DFT results

cubic SnK2Br6 (space group No. 225) was studied in HSEsol, where its theoretical energy gap equals 2.3 eV.
Within r²SCAN, Ni2CeGe2 (space group No. 139) is found to have a ρ of 8.03 g/cm^3, a signed distance to the hull of all other phases (positive above) of 18 meV atom⁻¹, a cohesive energy of the solid of 4.89 eV atom⁻¹ and a DOS at the Fermi level of 0.98 per eV per atom.
Within PBE, AgF3 (space group No. 65) is found to have a mean atomic volume of 16 Å³/atom.
Within r²SCANh, CaGeN2 (space group I-42d) is found to have a formation energy per atom of -0.8 eV atom⁻¹.